{"compound": "scheelite-type calcium molybdate", "space_group": "I4_1/a, tetragonal", "system": "(001) biaxial strain, ε = +2%", "method": "PBEsol", "static dielectric constant ε0": 12.7, "experiment": "unstrained CaMoO4 (I41/a): static permittivity = 10.79"}
{"compound": "CdPbF6", "space_group": "R-3, rhombohedral", "method": "PBEsol", "static dielectric constant ε0": 7.0}
{"compound": "MgZnHgO3", "space_group": "P2/m, monoclinic", "method": "r2SCAN", "static dielectric constant ε0": 13.6}
{"compound": "InGaAl4P6", "space_group": "P3m1", "method": "PBEsol", "static dielectric constant ε0": 11.4}
{"compound": "Rb4KH5", "space_group": "R-3m", "method": "r2SCAN", "static dielectric constant ε0": 7.5}
{"compound": "Ga2BP3", "space_group": "Imm2, orthorhombic", "method": "PBEsol", "remark": "doubtful", "static dielectric constant ε0": 12.2}
{"compound": "LiBrF2", "space_group": "R-3m, rhombohedral", "method": "PBEsol", "remark": "doubtful", "static dielectric constant ε0": 35.4}
{"compound": "Li2SrSnTeSe3", "space_group": "Cm, monoclinic", "method": "r2SCAN", "static dielectric constant ε0": 11.4}